Calculations on the etch step (*Ge)(*GeH)2Ge• + PF5(g) → (*Ge)(*GeH)2GeF + PF4(g) (the dangling bond taking F from PF5) on Ge(110) with a monolayer of H (one on each outermost Ge atom) (periodic slab with a lateral area of 1.36 nm²) with r²SCAN+rVV10 yield a r(Ge–F) (newly formed bond, product) of 1.78 angstrom.